First-principles data

| formula | space group | case | theory | remark | result |
|---|---|---|---|---|---|
| Fe | Im-3m, #229 | under uniaxial tension along [110], all other stress components relaxed | PBEsol | - | transverse strain ε_[001] under an applied tensile strain of 1% -0.5 %; transverse strain ε_[001] under an applied tensile strain of 2.5% -1.1 %; transverse strain ε_[001] under an applied tensile strain of 5% -1.9 %; transverse strain ε_[001] under an applied tensile strain of 7.5% -2.6 %; transverse strain ε_[001] under an applied tensile strain of 10% -3.4 %; transverse strain ε_[001] under an applied tensile strain of 12.5% -4.1 % |
| AlN | - | Ta_Al, defect charge +1, spin magnetic moment 1 μB | HSE06 | from a small supercell, whose images affect the defect strongly; the force constants are rough | Ta–N stretching force constant for the 2 nearest N neighbors 13.5 eV/Å²; Ta–N stretching force constant for the 3rd nearest N atom 15.0 eV/Å²; spring constant along the line from tantalum to the 4th closest nitrogen atom 10.9 eV/Å² |
| a-In–Ga–Zn–O with cation ratio In:Ga:Zn = 3:2:1 | - | O atom (of a hydroxyl; neighbours Zn at 2.20 Å (which has 4 O), In at 2.24 Å (6 O), In at 2.26 Å (5 O); H at 0.968 Å; 0.97 Å from the defect) at interstitial H (charge -1; as a hydroxyl; nearest metals In at 2.6 Å, Zn at 2.6 Å, In at 2.7 Å, Ga at 2.8 Å and Ga at 3.0 Å) | LAK on r2SCAN geometries | such values missed their lab check; a learned potential made the glass; it may ionize in a larger cell; metals trap two of the electrons, and in HSE06 such forms are almost never as stable as charge +1 | ¹⁷O C_Q -7.46 MHz; quadrupole asymmetry parameter η 0.37 |
| bare (10-10) surface of GaN | - | ordered monolayer of the amine C6H7N (R-NH2 → RNH2*, R = phenyl), Γ = 3.04 molecules nm⁻², 1/cell | rev-vdW-DF2 | protons moved, so the layer isn't quite the equation's product | average number of bonds to the surface 1 per molecule; molecule–substrate bond length d(N–Ga) 1.94 Å |
| HI adsorbed on CO-precovered Ir(111) with 7.8 CO per nm² | - | slab cell with a surface area of 1.03 nm² | optB88-vdW//rev-vdW-DF2 | the same calculation in rev-vdW-DF2 missed its lab check on clean surfaces; the layer rearranges into a higher form than its reference, and a lower one may exist; an adsorbed state may be short-lived | E_ads (negative if bound) -0.34 eV; change in adsorbate binding energy from the clean surface (positive = weakened, negative = strengthened) 0.36 eV |
| single Sn adatom on 4H-SiC(0001) with one H bonded to each top Si atom | - | - | HSE06//r2SCAN+rVV10 | the same calculation in r2SCAN+rVV10 missed its lab check on barriers | hopping diffusion barrier E_hop along the lowest-barrier direction 0.124 eV |
| dangling bond on a Ga atom bonded to three N, with F added, near the interface of Si3N4 on the polar orientations of Al0.25Ga0.75N | - | depth 0.6 Å in Al0.25Ga0.75N from interface 1 between metal-polar (0001) Al0.25Ga0.75N and Si3N4 | HISS | one site in one model; shallow levels aren't counted; a lower structure may be missing; the passivant also bonds to other atoms; the carrier is trapped on other atoms nearby | q(EF = E_VBM), Al0.25Ga0.75N 2 e; charge state with the lowest formation energy for EF at the CBM of Al0.25Ga0.75N 0.00 e |
| O interstitial near the amorphous HfO2/amorphous InGaZnO4 interface | - | located 6.9 Å from interface 2 within a-InGaZnO4, at q = 0 bonded to 1 In + 1 O + 1 Zn, at q = -2 bonded to 1 Ga + 3 Zn | TASK | one site in one model; a metastable level in HSE06; the glass itself may hold the carrier; includes a wider rearrangement of the stack; the defect moves or rebonds away from this site; not converged with the cell's size; its depth differs with its charge; the same calculation in HSE06 missed its lab check | -1/-2 trap level above the valence band edge of amorphous InGaZnO4 0.12 eV |